Compound, Symmetry, System, Theory, Result
Zr4O4Te3S, I4mm, -, HSE06+D3, density 6.113 g/cm³; mean distance to the nearest neighbour 2.430 Å; lattice constant a 5.053 Å; lattice constant c 17.96 Å; mean distance from Te to its 12 nearest neighbours 3.339 Å; mean distance from S to its 12 nearest neighbours 3.147 Å
famatinite-type Cu3AsSe4, -, "Cd_As center, 1 in 4", SG4, substitution energy -0.5 eV
Ag2CuSiS4, No. 82, "In_Si center, 1 in 4", BEEF-vdW, substitution energy 1.3 eV
ScTaO4 (scandium orthotantalate), No. 30, -, DD-RSH-CAM, onset of strong absorption (10 per μm) 6.604 eV; reflectance at 589 nm 11.91 %; refractive index at 589 nm 2.054; extinction coefficient at 589 nm 0.000; refractive index at 193 nm 2.789; extinction coefficient at 193 nm 0.056